With GW (G0W0@PBE), we obtain for Mg3Sb2 (magnesium antimonide) (Pn-3m) a calculated VBM–CBM gap of 0.90 eV. As measured, Mg3Sb2 (P-3m1) has a band gap of 0.82 eV (0 K).

With HSE06, we obtain for cubic strontium titanate (Pm-3m) (+2% (001) biaxial strain) a calculated VBM–CBM gap of 3.23 eV. Measurements on unstrained SrTiO3 (cubic perovskite, Pm-3m) find a band gap of 3.2 eV.